Simulation summary

A surface Cu atom (bonded to 9 Cu, and to Br and Sn of the adsorbate; level with the adsorbate-free surface's top heavy atom; one of 2 alike) beside reacted SnBr4 (split into Br2Sn (on Cu) and 2 × Br (on Cu)) on adsorbate-free Cu(111) (coverage 1.14 per nm²) was studied in r2SCAN on r2SCAN+rVV10 geometries (remark: other products may be lower), where its ground-state QTAIM charge of Cu equals 0.05 e, its q_Bader(Cu) with the core hole (hole charge included) equals 0.56 e and its range of initial-state Cu 2p3/2 core-level shifts among like atoms (max − min) equals 0.17 eV.